Calculated properties

At the HSE06@PBE level, an ultrathin sheet of Pt3Se2S4 shows an E_vac − E_VBM of 6.59 eV.
According to WC, the (10-10) facet of NiAs-type VP in P63/mmc, #194 (10.7-Å-thick slab) (remark: doubtful: it includes the strain energy of another functional's geometry) has a surface energy per unit area of 1.86 J/m^2.
According to PET-MAD-S 1.6 (machine-learned potential), a neutral interstitial Cu atom in TaMoS4 in P-6m2, #187 (vs. pure elements, 24 atoms/cell) (remark: doubtful: it includes the strain energy of another functional's geometry) has a formation enthalpy of 0.42 eV.
At the revPBE level, ordered Al0.75Ga0.25As in P-43m, #215 shows an atomic volume of 24.1 Å³ per atom.